First-principles data

RPBE run on HfZrN2 in R-3m, compare: structure finished: RPBE equilibrium volume = 12.15 Å3/atom, RPBE enthalpy of formation ΔHf at 0 K = -1.516 eV/atom
RPBE run on Sc2TcCu in Fm-3m, compare: elements finished: RPBE equilibrium volume = 17.52 Å3/atom, RPBE enthalpy of formation ΔHf at 0 K = -0.223 eV/atom